Computed values

With r2SCAN, we obtain for Y6Rh5In in Immm a L* value of 69, a CIELAB a* (+ red, − green) of 8, a b* value of 4 and a chroma C* of 9.
Calculations on La3MnAlS7 in P63 with HSE06 yield a theoretical band gap Eg of 3.00 eV.
Calculations on Ba2Au2Bi3 in C2/m with r2SCAN+rVV10 yield a spectral width of the hyperbolic regime of 0.00 eV and an average interband contribution to Im(ε) in the 800–2500 nm range of 32.
With r2SCAN, we obtain for Ca3AlO in Pm-3m, #221 a stiffness coefficient c11 of 77.1 GPa, a stiffness coefficient c12 of 43.9 GPa and a stiffness coefficient c44 of 50.1 GPa.
Calculations on SbAs3 in Pmm2 with r2SCAN yield a L* value of 83, a CIELAB a* (+ red, − green) of 0.00, a b* value of -2 and a chroma C* of 2.
With r2SCAN, we obtain for HfVMo in Imma a Hf 5d orbital occupancy per atom of 3.0, an EF-referenced center of mass of the occupied Hf 5d partial DOS of -1.36 eV, a V 3d orbital occupancy per atom of 3.9, an EF-referenced center of mass of the occupied V 3d partial DOS of -1.20 eV, a Mo 4d orbital occupancy per atom of 5.4 and an EF-referenced center of mass of the occupied Mo 4d partial DOS of -1.95 eV.
With r2SCAN, we obtain for La2Au3Ga6 in P-62m, #189 an electronic density of states at the Fermi level N(EF) of 0.49 per eV per atom.
With r2SCAN, we obtain for alpha-CeAl3 a worst-axis ρ0λ of 31.0 ×10⁻¹⁶ Ω m².
Calculations on K2PaF7 in C2/c, #15 with r2SCAN shifted to the HSE06 gap+SOC yield a refractive index at 6° from [001] at a wavelength of 589 nm of 1.53, a n (E ∥ b, λ = 589 nm) of 1.56 and a refractive index (589 nm, nearly ⊥ bc plane) of 1.57.
With r2SCAN, we obtain for V2Pd8Pt in C2/m, #12 a plasma energy of 3.28 eV, a √⟨v_F²⟩ of 2.79 ×10⁵ m/s, a figure of merit ρ0λ of 15.0 ×10⁻¹⁶ Ω m², an ωp,min of 2.91 eV, a maximum plasma energy ħω_p of 3.52 eV and a ρλ product along the best axis of 13.4 ×10⁻¹⁶ Ω m².
Calculations on CaHfTi2O7 in P-1, #2 with r2SCAN yield an average Ca Bader charge of 1.61 e, an average Hf Bader charge of 2.73 e, an average Ti Bader charge of 2.35 e and an average O Bader charge of -1.29 e.
Calculations on K2V3O8 in P4bm with r2SCAN+U yield a shear modulus G of 19.1 GPa, a tensile modulus of 49.7 GPa, a Poisson's ratio (μ) of 0.30, a density ρ of 2.87 g/cm3, a B of 29.9 GPa and a universal anisotropy of 3.8.